Computed values

Q: What does DFT-HSE06 give for a (001) slab of orthorhombic Rb4P21I (Cmcm) (outermost layer a half-occupied layer of Rb, subsurface 2 P, from the bulk band edges)?
A: The ionization potential (IP) is 4.73 eV.